Simulation summary

## cubic N1 O1 Sc6 Sn2 (Fm-3m, #225)
r2SCAN results
real part of the dielectric constant at a wavelength of 633 nm: -1.0
optical dielectric constant (imaginary part, 633 nm): 5.7

## rhombohedral I3 Rh1 Te6 (R-3c, #167)
r2SCAN+rVV10 results
mean atomic volume: 34.4 Å³/atom

## orthorhombic B2 Rh1 Ru2 Y1 (Cmmm, #65)
r2SCAN results
average QTAIM atomic volume of Y: 14.1 Å^3
average QTAIM atomic volume of Ru: 16.1 Å^3
average QTAIM atomic volume of Rh: 16.3 Å^3
average QTAIM atomic volume of B: 7.9 Å^3

## orthorhombic B4 Fe2 Ir1 Rh2 Y2 (Fmmm, #69)
r2SCAN results
resistivity–mean free path product along the worst axis: 25.8 ×10⁻¹⁶ Ω m²